compound, symmetry, method, volume per atom [A^3/atom]
ZnSn2MgSe4, P-42m, HSEsol, 29.9